First-principles data

AlInSb$_2$ (R3m, rhombohedral), under biaxial strain of -1.5% in the (0001) plane | HSE06 | computed smallest direct gap: 1.127 eV